Computed values

formula, system, functional, remark, "electron transfer to the electrode from the defect (QTAIM/Bader), number of electrons", "qB(Mg), the net Bader charge [e]"
"substitutional Mg_Al in the a-Al2O3-based stack between TiN(001) electrodes, O excess 5.2 nm⁻²", "2.4 Å from the outermost atomic plane of the electrode at interface 1, coordinated by 1 N and 5 O, 8.6×10¹³ cm⁻²", PBEsol, one site in one model, -0.36, 1.73